DFT results

According to DFT (r2SCAN), TaAg2Cu3 in P4mm, no. 99 (remark: without LO-TO splitting) has a highest phonon wavenumber at q = 0 (without LO–TO splitting) of 219 1/cm. At the DFT (r2SCAN) level, ordered In0.6Al0.4P0.6Sb0.4 in R3m, no. 160 (+1.5% shear strain between [11-20] and [0001]) (remark: without LO-TO splitting) shows a highest phonon wavenumber at q = 0 (without LO–TO splitting) of 428 1/cm. At the hybrid DFT (HSE06) level, In2Te5 in I4/m, no. 87 (-1.5% biaxial strain in the (001) plane) shows a lowest zone-center optical phonon frequency (negative if imaginary) of 45.19 1/cm. According to DFT (PBEsol), BaAu5 in F-43m, no. 216 has a formation energy of -0.36 eV atom⁻¹. At the HISS level, ordered Ga0.8Al0.2P0.2Sb0.8 in R3m, no. 160 (remark: doubtful) shows a calculated VBM–CBM gap of 0.24 eV. According to DFT (PBEsol), Mn2NiPt9 in P-3m1, no. 164 (+2.4% biaxial strain in the (0001) plane, other dimensions held) has a lowest zone-center optical phonon frequency (negative if imaginary) of 71.19 1/cm. According to PBEsol0+SOC, SrAsH in P21/m, no. 11 has a Debye temperature from elastic constants of 282.9 K. According to DFT (r2SCAN), Li8Al in I4/mmm, no. 139 (on the lattice of Ag8Al) (remark: without LO-TO splitting) has a highest phonon wavenumber at q = 0 (without LO–TO splitting) of 383 1/cm. According to DFT (r2SCAN), BaAuIn3 in I4mm has an electrical resistivity at 300 K of 17.6 uOhm cm. According to DFT (PBEsol), CePdP in P63/mmc, no. 194 (remark: without LO-TO splitting) has a highest phonon wavenumber at q = 0 (without LO–TO splitting) of 319 1/cm. According to DFT (r2SCAN), CoRh2Ni in I-4m2, no. 119 has an atomic volume of 12.6 Å3/atom. According to hybrid DFT (HSE06), Mo2BSi in P63/mmc, no. 194 (remark: doubtful: it includes the strain energy of another functional's geometry) has a formation energy of -0.35 eV atom⁻¹.